When the band of the Si-O stretch of O bonded to three Hf and Si (one mode per cell) at the reacting site after the step O-H* + SiCl4 → O-SiCl3* + HCl on hydroxylated m-HfO$_{2}$($\bar{1}$11) surface (OH coverage: 2.3 nm⁻² terminal, 2.3 nm⁻² bridging) (simulation cell of 1.3 nm²) is calculated with r²SCAN+rVV10 (remark: not checked against measurements; the product may have lower forms), the infrared intensity (per cell, field normal to the surface) is 140 km/mol. When the band of the symmetric C-H stretch of CH3 bonded to Ge (one mode per cell) at the reacting site after the step GeH3CH3(g) → GeH2CH3* + H* (at the two atoms of one dimer (bare Si and bare Si)) on clean Si(001)-2×1 (2.4 nm² cell) is calculated with r²SCAN+rVV10 (remark: not checked against measurements; the product may have lower forms), the infrared intensity (per cell, field normal to the surface) is 0.0 km/mol. When the band of the O-H stretch of hydrogen-bonded OH bonded to Si (the highest in wavenumber of 3 such; one mode per cell) at the reacting site after the step O-H* + SiMe3(NEt2) → O-SiMe2(NEt2)* + CH4 on amorphous SiO$_{2}$ surface with 4.1 OH groups per nm² (simulation cell of 1.5 nm²) is calculated with rev-vdW-DF2 (remark: not checked against measurements; one small patch, and a learned potential made the glass; the product may have lower forms), the infrared intensity (per cell, field normal to the surface) is 12 km/mol. When the band of the symmetric Mo-Si stretch of SiH bonded to three Mo (2 modes per cell) at the reacting site after the step Si2H6 → SiH3* + SiH3* on bare (110)-oriented Mo (simulation cell of 1.1 nm²) is calculated with r²SCAN+rVV10 (remark: not checked against measurements; the product may have lower forms), the infrared intensity (per cell, field normal to the surface) is 5.9 km/mol. When the band of the torsion of CH3 bonded to N (mixed with the skeletal bend at N bonded to two C, Hf and Ru; rock of CH3 bonded to N; the higher in wavenumber of 2 such; one mode per cell) at the reacting site after the step Hf(NMe2)4 → Hf(NMe2)3* + NMe2* on bare (0001)-oriented Ru (simulation cell of 1.0 nm²) is calculated with r²SCAN+rVV10 (remark: not checked against measurements; the product may have lower forms), the infrared intensity (per cell, field normal to the surface) is 0.8 km/mol. When the band of the antisymmetric Si-C stretch of CH3 bonded to Si (mixed with the antisymmetric Si-N stretch of N bonded to three Si; the higher in wavenumber of 2 such; one mode per cell) at the reacting site after the step N-H* + SiMe3(NMe2) → N-SiMe3* + HNMe2 on amorphous Si$_{3}$N$_{4}$ surface terminated with 4.3 NH$_{2}$ and 4.3 NH groups per nm² (simulation cell of 1.2 nm²) is calculated with r²SCAN+rVV10 (remark: not checked against measurements; one small patch, and a learned potential made the glass; the product may have lower forms; less sure, as it couples to atoms that were held), the infrared intensity (per cell, field normal to the surface) is 0.5 km/mol. We ran r²SCAN+rVV10 on the band of the O-C stretch of CH bonded to two C and O (mixed with the C-C stretch of CH3 bonded to C; one mode per cell) at the reacting site after the step O-AlMe(OiPr)* + H2O → O-Al(OH)(OiPr)* + CH4 (earlier: AlMe2(OiPr) monomer binds at O-H and loses Me as CH4) on amorphous InGaZnO$_{4}$ surface with 6.9 OH groups per nm² (simulation cell of 1.2 nm²) (remark: not checked against measurements; one small patch, and a learned potential made the glass; the product may have lower forms) and found that its infrared intensity (per cell, field normal to the surface) is 26 km/mol. When the band of the rock of CH3 bonded to Si (the highest in wavenumber of 3 such; 3 modes per cell) at the reacting site after the step O-H* + SiMe3(NMe2) → O-SiMe3* + HNMe2 on Y$_{2}$O$_{3}$(111) (bixbyite, hydroxylated, 3.1 bridging OH/nm²) (simulation cell of 1.9 nm²) is calculated with rev-vdW-DF2 (remark: not checked against measurements; the product may have lower forms), the infrared intensity (per cell, field normal to the surface) is 9.5 km/mol. When the band of the Al-N stretch of NH2 bonded to Al (2 modes per cell) at the reacting site before the step N-H* + SiMe3(NMe2) → N-SiMe3* + HNMe2 on saturated AlN(10$\bar{1}$0) with one Al–NH$_{2}$ bond per topmost Al and one N–H bond per topmost N (simulation cell of 0.9 nm²) is calculated with GGA-PBEsol (remark: not checked against measurements), the infrared intensity (per cell, field normal to the surface) is 39 km/mol. We ran rev-vdW-DF2 on the band of the symmetric N-C stretch of CH3 bonded to N (3 modes per cell) at the reacting site after the step O-H* + Hf(NMe2)4 → O-Hf(NMe2)3* + HNMe2 on 2×1-reconstructed (100) face of germanium with each row consisting of identically oriented OH–Ge–Ge–H dimers (simulation cell of 1.3 nm²) (remark: not checked against measurements; the product may have lower forms) and found that its infrared intensity (per cell, field normal to the surface) is 8.4 km/mol.